Calculated properties

## Sr3SnSe4 (Pmm2)
DFT (r2SCAN) results
refractive index for light polarized along the a axis: 2.937
n (E ∥ b): 2.474
index of refraction for c-polarized light: 2.790

## MgGeB2O6 (R-3, no. 148), at 600 K
DFT (r2SCAN) results
phononic part of the thermal conductivity for heat flow along the crystallographic a axis: 10 W m-1 K-1
lattice thermal conductivity along [010]: 10 W m-1 K-1
κ_ph ∥ c: 6.2 W m-1 K-1

## SnNS (P21/c, no. 14), hole transport
r²SCAN with spin–orbit coupling results
Seebeck coefficient α for a doping density of 1e+18/cm³ at 900 K: 678 μV/K
Seebeck coefficient α for a doping density of 1e+19/cm³ at 900 K: 480 μV/K
Seebeck coefficient α for a doping density of 1e+20/cm³ at 900 K: 285 μV/K
Seebeck coefficient α for a doping density of 1e+21/cm³ at 900 K: 117 μV/K

## LiNbO3-type lithium osmate (R3c, no. 161), at 300 K
DFT (r2SCAN) results
phononic part of the thermal conductivity for heat flow along the crystallographic a axis: 16 W m-1 K-1
lattice thermal conductivity along [010]: 16 W m-1 K-1
κ_ph ∥ c: 22 W m-1 K-1

## NbLi2O3 (C2/m, no. 12)
DFT (r2SCAN) results
mean Li on-site force constant: 49 N/m
mean Nb on-site force constant: 481 N/m
mean O on-site force constant: 197 N/m

## CuBi3S5 (C2/m, no. 12), hole transport
HSE06 with spin–orbit coupling results
maximum S²σ/τ at room temperature for abs(S) ≥ 100 μV/K: 3.7 ×10¹⁰ W/(m K² s)

## Zn2TeS (P-4m2), electrons
HSE06 with spin–orbit coupling results
peak relaxation-time-normalized power factor at room temperature: 1.7 ×10¹⁰ W/(m K² s)
peak relaxation-time-normalized power factor at 600 K: 4.6 ×10¹⁰ W/(m K² s)
peak relaxation-time-normalized power factor at 900 K: 8.9 ×10¹⁰ W/(m K² s)

## CuSbS3 (R-3, no. 148), conduction electrons
r²SCAN with spin–orbit coupling results
remark: The undoped crystal's own electrons and holes change the coefficient by 10 μV/K or more up to 10¹⁹ per cm³ at 600 K and up to 10²⁰ at 900 K, and the second set's often at heavier doping and lower temperature too. Those values hang on the gap, and on giving electrons and holes the same relaxation time. r2SCAN usually makes a gap too narrow. HSE06 gives these bands a gap of 0.86 eV
peak relaxation-time-normalized power factor at room temperature: 5.2 ×10¹⁰ W/(m K² s)
peak relaxation-time-normalized power factor at 600 K: 13 ×10¹⁰ W/(m K² s)
peak relaxation-time-normalized power factor at 900 K: 19 ×10¹⁰ W/(m K² s)

## Nb2Ti2C3 (C2/m, no. 12)
DFT (r2SCAN) results
average phonon frequency of the Ti atoms: 293 cm⁻¹
average phonon frequency of the Nb atoms: 214 cm⁻¹
average phonon frequency of the C atoms: 592 cm⁻¹

## Ag3TaSe2S2 (Cmm2)
r²SCAN and r²SCAN+rVV10 results
remark: signs depend on the cell's orientation
linear electrooptic coefficient r33 (ionic term): -0.18 pm/V
linear electrooptic coefficient r51 (ionic term): 0.14 pm/V
linear electrooptic coefficient r23 (ionic term): -0.10 pm/V
linear electrooptic coefficient r13 (ionic term): 0.40 pm/V
linear electrooptic coefficient r42 (ionic term): -0.28 pm/V

## Ba2ZnB2O6 (C2/m, no. 12)
DFT (r2SCAN) results
ε_inf: 3.42
ε_0 − ε_∞: 10.2
refraction index: 1.85
refractive index anisotropy (Δn): 0.114
normal-incidence reflectance below the band gap: 0.089
electronic polarizability volume: 14.8 Å³ per formula unit

## SnCdAg2SeS3 (Cm, no. 8), hole transport
HSE06 with spin–orbit coupling results
Seebeck coefficient α for a doping density of 1e+18/cm³ at room temperature: 496 μV/K
Seebeck coefficient α for a doping density of 1e+19/cm³ at room temperature: 302 μV/K
Seebeck coefficient α for a doping density of 1e+20/cm³ at room temperature: 142 μV/K
Seebeck coefficient α for a doping density of 1e+21/cm³ at room temperature: 74 μV/K

## ilmenite-type manganese metagermanate, at 600 K
r²SCAN+U results
median mean free path (MFP) of heat-conducting phonons: 22 nm
median group velocity of heat-carrying phonons: 3.8 km s⁻¹
median τ_ph (heat carriers): 5.0 ps

## AgCsBr2 (Cmcm, no. 63)
r²SCAN+rVV10 results
rms vibrational amplitude of Br in the a direction at 298 K: 0.170 Å
root-mean-square displacement of bromine atoms along b at 298 K: 0.167 Å
Br c-axis RMS displacement at 298 K: 0.157 Å

## AgMg(CO3)2 (P-1)
DFT (r2SCAN) results
average phonon frequency of the Ag atoms: 136 cm⁻¹
average phonon frequency of the Mg atoms: 305 cm⁻¹
average phonon frequency of the C atoms: 996 cm⁻¹
average phonon frequency of the O atoms: 523 cm⁻¹

## monoclinic cupric fluoride, at 300 K
DFT (r2SCAN) results
phononic part of the thermal conductivity for heat flow along the crystallographic a axis: 5.1 W m-1 K-1
lattice thermal conductivity along [010]: 5.9 W m-1 K-1
κ_ph ∥ c: 10 W m-1 K-1

## GeAsTe3 (P21/m, no. 11)
r²SCAN+rVV10 results
rms vibrational amplitude of Ge in the a direction at 298 K: 0.140 Å
root-mean-square displacement of germanium atoms along b at 298 K: 0.125 Å
Ge c-axis RMS displacement at 298 K: 0.145 Å
rms vibrational amplitude of As in the a direction at 298 K: 0.154 Å
root-mean-square displacement of arsenic atoms along b at 298 K: 0.130 Å
As c-axis RMS displacement at 298 K: 0.140 Å

## RuPSe (P21/c, no. 14)
DFT (r2SCAN) results
atomic volume: 16 Å3/atom

## neodymium orthoborate (Pnma, no. 62)
DFT (r2SCAN) results
ε_inf: 3.56
ε_0 − ε_∞: 9.96
refraction index: 1.89
refractive index anisotropy (Δn): 0.095
normal-incidence reflectance below the band gap: 0.094
electronic polarizability volume: 6.45 Å³ per formula unit
expt.: refractive index 1.903 (at 589 nm, greatest principal value)

## BaLa2Se4 (I-42d)
DFT (r2SCAN) results
n (E ⊥ c): 2.742
index of refraction for c-polarized light: 2.702

## SrNa2P4O12 (P4/nbm, no. 125)
DFT (r2SCAN) results
shortest P–O bond length: 1.48 Å
shortest Na–O bond length: 2.32 Å
shortest Sr–O bond length: 2.57 Å

## BeCu2GeS4 (I-42m, no. 121)
hybrid DFT (HSE06) results
ε_inf: 6.57
refraction index: 2.56
refractive index anisotropy (Δn): 0.114
normal-incidence reflectance below the band gap: 0.192
electronic polarizability volume: 21.3 Å³ per formula unit

## SnMnBi2O6 (R3, no. 146), at 300 K
r²SCAN+U results
phononic part of the thermal conductivity for heat flow along the crystallographic a axis: 2.8 W m-1 K-1
lattice thermal conductivity along [010]: 2.8 W m-1 K-1
κ_ph ∥ c: 3.0 W m-1 K-1

## CuNi3 (R-3m, no. 166)
DFT-PBEsol results
current-weighted electron mean free path at room temperature: 56 nm
conductivity spin polarization (σ_maj − σ_min)/(σ_maj + σ_min): 80 %